Simulation summary

## Sc2RhAg (P4/mmm)
r²SCAN results
field gradient Vzz (Sc): -0.41 ×10²¹ V/m²
field gradient's asymmetry (Sc): 0.00
quadrupole coupling size (Sc): 2.18 MHz
highest NQR line (Sc): 0.467 MHz
field gradient Vzz (Rh): -0.06 ×10²¹ V/m²
field gradient's asymmetry (Rh): 0.00